First-principles data

According to PET-OMat-S (machine-learned potential), zirconium tantalum nitride (Zr3TaN4) in Pmm2 has a Voigt–Reuss–Hill shear modulus of 134.4 GPa, an aggregate Young's modulus Y (VRH) of 342.3 GPa, a Poisson's ratio (Hill) of 0.274, an isotropic aggregate VP of 6.909 km/s, a polycrystalline transverse sound velocity of 3.857 km/s and a θD^el of 562.6 K.

At the GGA-PBEsol level, Ba3Lu2O7 in I4/mmm (at 3 GPa) (remark: without LO-TO splitting) shows a highest phonon wavenumber at q = 0 (without LO–TO splitting) of 569 cm-1.

At the GGA-PBEsol level, RhZn2Al6 intermetallic in P-62m shows a room-temperature resistivity of 20 μΩ·cm.

At the mBJ level, cesium iridium selenide (CsIrSe2) in R-3m shows an electron effective mass m* of 0.41 m0.

At the HSE06 level, As4O7 in P-1 shows a calculated Eg^dir of 4.200 eV, a Voigt–Reuss–Hill shear modulus of 20.63 GPa, an aggregate Young's modulus Y (VRH) of 48.15 GPa, a Poisson's ratio (Hill) of 0.167, an isotropic aggregate VP of 3.451 km/s and a polycrystalline transverse sound velocity of 2.182 km/s.

At the mTASK level, actinium rhodium hydride (AcRhH6) in R-3m shows a calculated band gap of 4.1 eV.

At the GGA-PBEsol level, strontium iridium oxide (Sr2IrO3) in Immm (same cell size and shape as Ba2IrO3) (remark: without LO-TO splitting) shows a highest phonon wavenumber at q = 0 (without LO–TO splitting) of 728 cm-1.

At the HSE06 level, sodium magnesium antimonide (NaMg4Sb3) in P4/mmm (at 2 GPa) shows a calculated band gap of 0.6 eV.

At the GGA-PBEsol level, palladium (Pd) (biaxially strained by +1.6% in the (110) plane, cell otherwise fixed) shows an electron-phonon interaction constant lambda of 0.353 and an electron mean free path at 300 K of 6.961 nm.

At the HSE06 level, Mg3ZnO2S2 in C2 shows a density of 3.020 g/cm^3, an average nearest-neighbour interatomic distance of 2.081 Å, a unit-cell parameter a of 10.95 Å, a lattice parameter b of 5.149 Å, a c-axis lattice parameter of 5.136 Å and a cell angle beta (conventional cell) of 117.1 deg.

According to r²SCAN, Au2Ga2P2SbAs in P2 (remark: without LO-TO splitting) has a highest phonon wavenumber at q = 0 (without LO–TO splitting) of 374 cm-1.

According to r²SCAN, RuRh2Al3 intermetallic in P4/mmm has a ρλ product along [001] of 19.29 10⁻¹⁶ Ω m².

According to HSE06, TiIrCoAl intermetallic in F-43m has a cell volume per atom of 14 A^3/atom.

At the HISS level, CdMg2STe2 in C222 shows a calculated Eg^dir of 1.843 eV and an orientationally averaged effective hole mass (harmonic average) of 0.442 m0.

According to r²SCAN, cubic antiperovskite Ca3AuN (+2.4% strain along [001], no Poisson relaxation) (remark: without LO-TO splitting) has a highest phonon wavenumber at q = 0 (without LO–TO splitting) of 336 cm-1.

According to PET-OMAD-S (machine-learned potential), calcium cadmium zinc telluride (CaCd2Zn2Te5) in R3m has a ΔHf of -0.5 eV/atom.

At the N12 level, lutetium gallium aluminum oxide (LuGaAl2O6) in R3m shows an orientationally averaged effective hole mass (harmonic average) of 0.964 m0.

According to MVS, nickel monoaluminide (NiAl) in P213 has a DOS within ~0.2 eV of EF of 0.353 states/eV per atom.

According to r2SCAN+D3(BJ)-ATM, AlNbO4 in F-43m (remark: without LO-TO splitting) has a highest phonon wavenumber at q = 0 (without LO–TO splitting) of 1047 cm-1.

At the LDA level, TiNiSb in P63mc shows a calculated band gap of 0.0 eV.

At the PET-OMat-S (machine-learned potential) level, Cu4Zn2Ge2Se5S3 in P1 shows a Voigt–Reuss–Hill shear modulus of 29.11 GPa, an aggregate Young's modulus Y (VRH) of 75.76 GPa, a Γ-point frequency of the computational cell's topmost phonon branch of 328.3 cm-1, a Poisson's ratio (Hill) of 0.301, an isotropic aggregate VP of 4.520 km/s and a polycrystalline transverse sound velocity of 2.410 km/s.

At the HSE06+BSE level, r-BN in R3m (+1% biaxial strain in the (0001) plane) shows a binding energy of the lowest Q = 0 exciton of 0.836 eV, a lowest optically allowed excitonic transition energy of 5.085 eV and a real part of the complex refractive index at 589 nm with excitonic effects of 2.224. Experimentally, unstrained BN (hexagonal, P63/mmc) has an exciton binding energy of 130 meV, or 0.13 eV. Experimentally, unstrained BN (phase not stated) has a refractive index of 2.1 (long-wavelength electronic limit).

At the vdW-DF-cx level, FeCu3C6N6 in P-31m shows a DOS within ~0.4 eV of EF of 0.473 states/eV per atom, a spin polarization P close to the Fermi level of -38.85 % and a largest on-site spin moment of 0.560 Bohr magnetons.

At the r2SCAN+SOC level, Sc4Se3STe2 in C2 shows a cell volume per atom of 27 A^3/atom.